LaFe3Ga2 [P6/mmm, #191]
functional: r2SCAN meta-GGA
calculated band gap: 0.0 eV

Na2TlFeO4 [P2/m, #10]
functional: HSE06 hybrid DFT
calculated band gap: 2.6 eV

CaSe2 [Pa-3, #205]
functional: HSE06 hybrid DFT
calculated band gap: 3.1 eV

KLuMo2O8 (potassium lutetium double molybdate) [P-3m1, #164]
functional: HSE06 hybrid DFT
calculated band gap: 5.6 eV

Ra2MgPoO6 [Fm-3m, #225]
functional: HSE06 hybrid DFT
calculated band gap: 1.8 eV

Au2BiSb [Pmmn, #59]
functional: HSE06 hybrid DFT
calculated band gap: 0.0 eV

Sr8Rh2Pd [P-1, #2]
functional: r2SCAN meta-GGA
calculated band gap: 0.0 eV

Ag2TeS [P1, #1]
functional: HSE06 hybrid DFT
calculated band gap: 1.1 eV